We ran optB88-vdW//r2SCAN+rVV10 on bis(ethylcyclopentadienyl)ruthenium adsorbed on a full inhibitor layer of butylsilane (bound by SiH3(nBu) → SiC4H11* + ½ H2; 5.6 per nm²) on clean TiN (100) facet (A = 1.78 nm² per cell) (remark: not checked against measurements) and found that its molecular E<sub>ads</sub>, negative for exothermic adsorption is -0.63 eV.

We ran r2SCAN+rVV10 on the reaction [C6H6N]* + Hf(OiPr)4 → OiPr* + [C6H6N]Hf(OiPr)3 (Hf(OiPr)4 = tetraisopropoxohafnium) at a full inhibitor layer of aniline (bound by aniline + OH* → C6H6N* + H2O; 4.2 per nm²) on a-HfO<sub>2</sub> (6.7 OH/nm²) (A = 1.19 nm² per cell) (remark: not checked against measurements; from a constrained structure, not a true saddle; one patch of a glass that a learned potential made) and found that its transition-state energy relative to the separated reactants is 0.57 eV.